Calculated properties

| compound | symmetry | system | method | remark | result |
|---|---|---|---|---|---|
| Zn5Mg2O7 | #44 | mercury-for-zinc substitution (site 1 of 3), 1 in 10 | HSE06 | doubtful: it includes the strain energy of another functional's geometry | ΔE_sub 3.11 eV |
| ZrTe2S | P21/m | - | HSE06+D3(BJ) | doubtful: it includes the strain energy of another functional's geometry | energy of mixing ΔE_mix (reference states: ZrS3 and ZrTe3, both in space group P21/m) 32.75 meV/atom |
| Ga5As4Sb | #82 | (100)-oriented surface, 18.2 Å film | vdW-DF2 | doubtful: it includes the strain energy of another functional's geometry | specific surface energy 0.58 J/m² |
| SnGe2S3 | #11 | - | r2SCAN | doubtful: it includes the strain energy of another functional's geometry | formation energy -0.30 eV atom⁻¹ |
| Zn2ScLa | #123 | (110)-oriented surface, 9.7 Å film | PBEsol | doubtful | DOS within ~0.2 eV of EF 1.186 states/eV per atom |
| Rh3Y2Mg | #164 | - | r2SCAN | - | average volume per atom 18.3 Å^3/atom |
| Al9Ag2Ca3 | #12 | neutral calcium self-interstitial, 28-atom cell, from the pure elements | PET-OMat-S (machine-learned potential) | - | formation energy E_f 1.60 eV |
| Ti6C5 | - | (110) film, about 9 Å thick, with Zr for the outermost Ti | PBEsol | - | mean NN distance 2.058 Å; z_max − z_min of the atomic positions 8.084 Å; substituent–host NN distance in the slab 2.079 Å |